Calculated properties

We ran r2SCAN on Bi at the Σ5 (001) twist grain boundary in bcc Mo (preferred segregation site, areal solute density 1/0.99 nm⁻²) and found that its minimum Bi-Mo distance from the solute is 2.78 Å, its Bader charge of solute Bi is -0.30 e and its V_Voronoi of the Bi solute is 18.8 Å^3.